Calculated properties

crystal	space group	system	theory	remark	result
tungstenite (WS2)	P63/mmc, No. 194	vacancy-H pair (Va(W)–H(i)), 2H polytype, at the measured lattice, charge -2, Cs symmetry, local vibrational mode: the 2nd highest of 3, a bend or wag of H across its bond to S	DFT-PBEsol	-	harmonic wavenumber ν̃ 666 cm-1
orthorhombic TiSi2	Fddd, No. 70	random substitution of titanium by platinum, 2.9 per 100 lattice sites, or 9% of the Ti sites	DFT-PBEsol	-	d_min(Pt–Pt) 3.38 Å; minimum Pt–Ti nearest-neighbor distance 3.05 Å; minimum Pt–Si nearest-neighbor distance 2.48 Å; d_min(Ti–Ti) 3.13 Å; minimum Ti–Si nearest-neighbor distance 2.48 Å; d_min(Si–Si) 2.43 Å
bare Cu(100) surface	-	O atom (bonded to H and C, and to Cu of the surface; donating an H bond to O) of intact adsorbed acetylacetone (enol), coverage 0.99 per nm²	PBEsol ΔSCF on r2SCAN+rVV10 geometries	not checked against measurements	core-level O 1s binding-energy shift (relative to O bonded to H and C in gaseous Hacac, after adding the adsorbate-free surface's work function) -1.82 eV
cubic NbC	Fm-3m, No. 225	interstitial Sb diffusion	RPBE on r2SCAN geometries	not checked against measurements; the ideal crystal is unstable in this method	relative energy of the true interstitial configuration, referenced to the most stable configuration with the atom on a host site 3.09 eV
bare (10-10) facet of hexagonal wurtzite ZnO	-	C atom (in C4H13N2Si; bonded to 3 H and N; one of 4 alike) of the adsorbed product of the step SiH(NMe2)3 → SiH(NMe2)2* + NMe2*, coverage 0.75 per nm²	r2SCAN+rVV10	the product may have lower forms	C-H bond length (min) 1.09 Å; maximum C–H bond length 1.10 Å; length of the C–N bond 1.46 Å; z coordinate relative to the highest non-hydrogen atom of the slab without adsorbate 3.7 Å
clean (100) facet of MgO	-	ordered monolayer of the amine C18H39N (R-NH2 → RNH2*, R = octadecyl)	optB88-vdW on rev-vdW-DF2 geometries	this kind of calculation missed its lab check	optimal packing density among 3.25, 3.79 and 4.55 (lowest energy per molecule) 4.55 molecules/nm²
hydrogenated amorphous carbon (a-C:H, 36 at.% H, C96H54 cell)	-	reaction C-C + HBr → C-Br + H-C of one molecule with one C-C bond, at one 1.57 Å bond picked as typical, with the attacked C bonded to 1 H and 3 C, and the leaving C to 4 C at angles of 98°, 104° and 121° to the bond	r2SCAN+rVV10	this method missed its lab check on reaction energies; the glass is a bond-switching model; the product is barely a minimum	energy change on reaction, starting from the free gas and the gas-free glass (negative when favoured) 4.10 eV
α-cristobalite SiO2(101) slab bearing 4.9 single silanols (≡Si-OH) per square nanometer of surface	-	band of the bend of OH bonded to Si (mixed with the Si-O stretch of OH bonded to Si; motion of the slab's own bonds; one mode per cell) at the reacting site before the step O-H* + BCl3 → O-BCl2* + HCl, 1.6 nm² cell	DFT-PBEsol	not checked against measurements; rough, from few k-points	IR intensity per cell summed over both in-plane directions 110 km/mol